Within r²SCAN, tetragonal FePt2Ta (I4/mmm, No. 139) is found to have a ρ of 17.49 g/cm3, an E_compound − E_competing phases of 1 meV/atom, a cohesive energy of the solid of 6.61 eV per atom and a total DOS at the Fermi energy of 0.41 per eV per atom.
Within r²SCAN, cubic Co24Fe7Sb (Pm-3m, No. 221) is found to have a ρ of 8.86 g/cm3, an E_compound − E_competing phases of 128 meV/atom, a cohesive energy of the solid of 4.62 eV per atom and a total DOS at the Fermi energy of 0.54 per eV per atom.
Within r²SCAN, tetragonal BeNb2 (I4/mcm, No. 140) is found to have a ρ of 7.27 g/cm3, an E_compound − E_competing phases of 13 meV/atom, a cohesive energy of the solid of 5.67 eV per atom and a total DOS at the Fermi energy of 0.73 per eV per atom.
cubic LaO24Sr7Ti8 (Pm-3m, No. 221) (without spin polarization) was studied in r²SCAN, where its ρ equals 5.27 g/cm3, its cohesive energy of the solid equals 6.52 eV per atom and its total DOS at the Fermi energy equals 0.182 per eV per atom.
Within r²SCAN, tetragonal ordered Zr0.2Ti0.8Be (P4/mmm, No. 123) is found to have a ρ of 4.13 g/cm3, an E_compound − E_competing phases of 44 meV/atom, a cohesive energy of the solid of 4.49 eV per atom and a total DOS at the Fermi energy of 0.21 per eV per atom.
Within r2SCAN+U, triclinic Mo15O48TaY16 (P-1, No. 2) is found to have a ρ of 6.40 g/cm3 and an E_compound − E_competing phases of 44 meV/atom.
Within r2SCAN+rVV10, defect chalcopyrite Ga2HgSe4 is found to have a ρ of 6.10 g/cm3 and a cohesive energy of the solid of 3.11 eV per atom. Experimentally, it has a density of 6.18 g/cm³ (defect chalcopyrite).
tetragonal CuGa2Zr (P4/mmm, No. 123) was studied in r²SCAN, where its ρ equals 7.64 g/cm3, its E_compound − E_competing phases equals 24 meV/atom, its cohesive energy of the solid equals 4.28 eV per atom and its total DOS at the Fermi energy equals 0.32 per eV per atom.
Within r²SCAN, orthorhombic Mo2O11P2 (Pnma, No. 62) is found to have a ρ of 3.36 g/cm3, an E_compound − E_competing phases of 17 meV/atom and a cohesive energy of the solid of 5.46 eV per atom.
Within r2SCAN+rVV10, tetragonal LiSc3Se4 (I4/mmm, No. 139) is found to have a ρ of 4.76 g/cm3, an E_compound − E_competing phases of 6 meV/atom, a cohesive energy of the solid of 4.99 eV per atom and a total DOS at the Fermi energy of 0.42 per eV per atom.
La24Al7MoO48 (Cm) was studied in GGA-PBEsol, where its ρ equals 5.95 g/cm3 and its E_compound − E_competing phases equals 63 meV/atom.
Within r²SCAN, cubic Ir7Mn (Fm-3m, No. 225) is found to have a ρ of 20.61 g/cm3 and a cohesive energy of the solid of 6.76 eV per atom.
Within r²SCAN, orthorhombic Ge2Sc (Cmcm, No. 63) is found to have a ρ of 5.72 g/cm3, an E_compound − E_competing phases of 20 meV/atom, a cohesive energy of the solid of 4.50 eV per atom and a total DOS at the Fermi energy of 0.37 per eV per atom.
Within r2SCAN+rVV10, monoclinic P4S6 (P21/c, No. 14) is found to have a ρ of 2.24 g/cm3, an E_compound − E_competing phases of 10 meV/atom and a cohesive energy of the solid of 3.47 eV per atom.
Within r²SCAN, hexagonal PtSb2Zr6 (P-62m, No. 189) is found to have a ρ of 8.26 g/cm3, an E_compound − E_competing phases of -46 meV/atom, a cohesive energy of the solid of 5.81 eV per atom and a total DOS at the Fermi energy of 0.65 per eV per atom.
Mg2Ga2S5 (P-3m1) was studied in r2SCAN+rVV10, where its ρ equals 3.22 g/cm3, its E_compound − E_competing phases equals 8 meV/atom and its cohesive energy of the solid equals 4.00 eV per atom.
Ag8CuHg4Ge3O16 (P1) was studied in r²SCAN, where its ρ equals 7.96 g/cm3, its E_compound − E_competing phases equals 98 meV/atom, its cohesive energy of the solid equals 3.32 eV per atom and its total DOS at the Fermi energy equals 0.32 per eV per atom.
Y4AgTe (Pnma) was studied in r2SCAN+rVV10, where its ρ equals 5.96 g/cm3, its E_compound − E_competing phases equals 34 meV/atom, its cohesive energy of the solid equals 4.45 eV per atom and its total DOS at the Fermi energy equals 0.81 per eV per atom.
Pb15MgTe16 (Im-3m) was studied in HSEsol, where its ρ equals 8.15 g/cm3 and its E_compound − E_competing phases equals 10 meV/atom.
cubic I3La3Pb (I4132, No. 214) was studied in r2SCAN+rVV10, where its ρ equals 6.16 g/cm3, its E_compound − E_competing phases equals -7 meV/atom, its cohesive energy of the solid equals 4.25 eV per atom and its total DOS at the Fermi energy equals 0.45 per eV per atom.
AlB2-type B2Mn was studied in r²SCAN, where its ρ equals 5.38 g/cm3, its E_compound − E_competing phases equals 3 meV/atom, its cohesive energy of the solid equals 5.54 eV per atom and its total DOS at the Fermi energy equals 0.08 per eV per atom. Experiment gives it a density of 5.34 g/cm³ (hexagonal, theoretical density).
Within r2SCAN+rVV10, tetragonal BaBe2N2 (I4/mcm, No. 140) is found to have a ρ of 4.57 g/cm3, an E_compound − E_competing phases of -109 meV/atom and a cohesive energy of the solid of 5.11 eV per atom.
orthorhombic BiCuTe2 (Pnma, No. 62) was studied in r2SCAN+rVV10, where its ρ equals 7.38 g/cm3, its E_compound − E_competing phases equals 50 meV/atom and its cohesive energy of the solid equals 3.06 eV per atom.
hexagonal Fe3MnNb2 (P63/mmc, No. 194) was studied in r²SCAN, where its ρ equals 8.22 g/cm3, its E_compound − E_competing phases equals 36 meV/atom, its cohesive energy of the solid equals 5.05 eV per atom and its total DOS at the Fermi energy equals 0.76 per eV per atom.
orthorhombic Ca2Ga5Zn3 (Ibam, No. 72) was studied in r2SCAN+rVV10, where its ρ equals 5.58 g/cm3, its E_compound − E_competing phases equals 8 meV/atom, its cohesive energy of the solid equals 2.88 eV per atom and its total DOS at the Fermi energy equals 0.26 per eV per atom.
Within r2SCAN+rVV10, PaIr3 (Pm-3m) is found to have a ρ of 20.19 g/cm3, an E_compound − E_competing phases of -234 meV/atom, a cohesive energy of the solid of 8.30 eV per atom and a total DOS at the Fermi energy of 0.42 per eV per atom.
tetragonal BiGa2Te (P4/mmm, No. 123) was studied in r2SCAN+rVV10, where its ρ equals 7.82 g/cm3, its E_compound − E_competing phases equals 161 meV/atom, its cohesive energy of the solid equals 2.83 eV per atom and its total DOS at the Fermi energy equals 0.36 per eV per atom.
monoclinic OsSi24Ta11 (C2, No. 5) was studied in r²SCAN, where its ρ equals 9.24 g/cm3, its E_compound − E_competing phases equals 34 meV/atom, its cohesive energy of the solid equals 6.20 eV per atom and its total DOS at the Fermi energy equals 0.22 per eV per atom.
orthorhombic AlO16Sn7 (Immm, No. 71) was studied in r2SCANh, where its ρ equals 6.62 g/cm3 and its E_compound − E_competing phases equals 85 meV/atom.
Within r2SCAN+rVV10, monoclinic IrO6Y2 (P21/c, No. 14) is found to have a ρ of 6.79 g/cm3, an E_compound − E_competing phases of 40 meV/atom and a cohesive energy of the solid of 6.22 eV per atom.
tetragonal N2O5Zr4 (I4cm, No. 108) (without spin polarization) was studied in r2SCAN+rVV10, where its ρ equals 5.90 g/cm3 and its cohesive energy of the solid equals 7.47 eV per atom.
YCo3Si2 (P6/mmm) (no spin) was studied in r²SCAN, where its ρ equals 6.67 g/cm3, its cohesive energy of the solid equals 5.19 eV per atom and its total DOS at the Fermi energy equals 0.40 per eV per atom.